Simulation summary

* low-density a-InGaZnO4 (ρ = 5.24 g/cm³), Ga atom (bonded to 4 O; 2.91 Å from the defect) at an O vacancy holding one H (charge -1; as H on metal; the missing O was bonded to 2 Ga and 1 Zn; nearest metals Zn at 1.5 Å, Ga at 1.7 Å, Ga at 2.1 Å, In at 3.3 Å and In at 3.8 Å): r2SCAN meta-GGA (remark: not checked against measurements; a learned potential made the glass; metals trap two of the electrons, and in HSE06 such forms are almost never as stable as charge +1; without the cell's charged background, about 0.2 eV higher per unit of positive charge; with the core hole its sign may differ) initial-state Ga 1s binding-energy shift (relative to its element's mean in the defect-free film) -0.04 eV, initial-state Ga 1s binding-energy shift (relative to the same atom without the defect) -0.07 eV